1. B2 ScAl: MACE-MPA-0 (machine-learned potential) shear modulus (Hill average) 54.36 GPa, Young's modulus (Hill average) 134.4 GPa, elastic constant C11 122.4 GPa, elastic constant C12 66.50 GPa, elastic constant C44 84.65 GPa, Poisson's ratio (Hill average) 0.237
2. trigonal selenium (P3₁21): GGA-PBEsol (remark: doubtful: it relaxed to a cell whose proportions differ from the given one's by over 8%) shear modulus (Hill average) 19.94 GPa, Young's modulus (Hill average) 48.70 GPa, elastic constant C11 37.21 GPa, elastic constant C12 10.39 GPa, elastic constant C13 28.25 GPa; vs measured: shear modulus 9.2 GPa (hexagonal, 300 K, Voigt-Reuss-Hill average of measured single-crystal constants), Young's modulus 23.4 GPa (trigonal, isotropic value calculated from elastic data), C11 18.7 GPa (hexagonal, single crystal, 300 K), C12 7.3 GPa (trigonal, single crystal, 298 K), C13 26.2 GPa (hexagonal, single crystal, 300 K)
3. cubic ordered Ge₀.₅Sn₀.₅ (Fm3̄m): CHGNet 0.3.0 (machine-learned potential) shear modulus (Hill average) 11.25 GPa, Young's modulus (Hill average) 31.71 GPa, elastic constant C11 119.0 GPa, elastic constant C12 27.92 GPa, elastic constant C44 1.93 GPa, Poisson's ratio (Hill average) 0.409
4. cubic perovskite rubidium nickel fluoride: SevenNet-l3i5 (machine-learned potential) shear modulus (Hill average) 42.14 GPa, Young's modulus (Hill average) 108.0 GPa, highest zone-centre vibration of the computed cell 468.7 cm⁻¹, Poisson's ratio (Hill average) 0.281, longitudinal speed of sound in a polycrystal 5.415 km/s, transverse speed of sound in a polycrystal 2.986 km/s
5. cubic germanium monosulfide (Fm3̄m), at 2 GPa: GGA-PBEsol shear modulus (Hill average) 57.25 GPa, Young's modulus (Hill average) 139.0 GPa, elastic constant C11 225.4 GPa, elastic constant C12 8.91 GPa, elastic constant C44 36.29 GPa
6. tetragonal ordered KBr₀.₅I₀.₅ (P4/mmm): PET-MAD-S 1.6+D3(BJ) (machine-learned potential) shear modulus (Hill average) 7.71 GPa, Young's modulus (Hill average) 19.78 GPa, elastic constant C11 41.32 GPa, elastic constant C12 2.20 GPa, elastic constant C13 2.45 GPa, elastic constant C33 39.28 GPa
7. rhombohedral TiIn₃O₆ (R3): PET-OMat-S (machine-learned potential) shear modulus (Hill average) 54.03 GPa, Young's modulus (Hill average) 142.9 GPa, elastic constant C11 240.2 GPa, elastic constant C12 122.5 GPa, elastic constant C13 84.74 GPa, elastic constant C33 172.8 GPa
8. trigonal ordered Ta₀.₅Nb₀.₅CrAlC (P3m1): SevenNet-l3i5 (machine-learned potential) shear modulus (Hill average) 67.80 GPa, Young's modulus (Hill average) 178.6 GPa, elastic constant C11 253.5 GPa, elastic constant C12 140.1 GPa, elastic constant C13 101.7 GPa, elastic constant C33 273.3 GPa
9. In3GaP2As2 (P-4m2): PET-OMAD-S (machine-learned potential) shear modulus (Hill average) 29.36 GPa, Young's modulus (Hill average) 76.03 GPa, elastic constant C11 107.8 GPa, elastic constant C12 28.08 GPa, elastic constant C13 49.40 GPa, elastic constant C33 86.53 GPa
10. trigonal ordered Si₀.₅Ge₀.₅ (P3m1): GFN1-xTB (tight binding) shear modulus (Hill average) 37.80 GPa, Young's modulus (Hill average) 97.47 GPa, elastic constant C11 134.6 GPa, elastic constant C12 54.49 GPa, elastic constant C13 40.83 GPa
11. monoclinic FeZnSSe (Cm): MACE-MPA-0 (machine-learned potential) (remark: doubtful) shear modulus (Hill average) 18.48 GPa, Young's modulus (Hill average) 49.65 GPa, highest zone-centre vibration of the computed cell 271.9 cm⁻¹, Poisson's ratio (Hill average) 0.344, longitudinal speed of sound in a polycrystal 4.104 km/s, transverse speed of sound in a polycrystal 2.003 km/s
12. orthorhombic CoNi₄Si₁₀ (Immm): PET-OMat-S (machine-learned potential) shear modulus (Hill average) 45.05 GPa, Young's modulus (Hill average) 122.4 GPa, Poisson's ratio (Hill average) 0.358, longitudinal speed of sound in a polycrystal 6.496 km/s, transverse speed of sound in a polycrystal 3.051 km/s, elastic Debye temperature 433.2 K
13. cubic Ba₂ZrPbO₆ (Fm3̄m): optB88-vdW shear modulus (Hill average) 79.38 GPa, Young's modulus (Hill average) 198.6 GPa, elastic constant C11 255.6 GPa, elastic constant C12 71.26 GPa, elastic constant C44 71.83 GPa
14. rhombohedral ordered LiGa₀.₅Al₀.₅Ge (R3m): GGA-PBE shear modulus (Hill average) 44.64 GPa, Young's modulus (Hill average) 104.8 GPa, elastic constant C11 115.7 GPa, elastic constant C12 22.83 GPa, elastic constant C13 21.11 GPa, elastic constant C33 119.8 GPa
15. hexagonal Ta₂CP (P6₃/mmc): PET-OMAD-S (machine-learned potential) shear modulus (Hill average) 134.6 GPa, Young's modulus (Hill average) 339.6 GPa, elastic constant C11 366.8 GPa, elastic constant C12 129.6 GPa, elastic constant C13 193.8 GPa, elastic constant C33 376.1 GPa
16. CdSnP2 (R3m): PET-OMAD-S (machine-learned potential) shear modulus (Hill average) 22.47 GPa, Young's modulus (Hill average) 59.82 GPa, elastic constant C11 96.81 GPa, elastic constant C12 51.82 GPa, elastic constant C13 34.10 GPa, elastic constant C33 99.20 GPa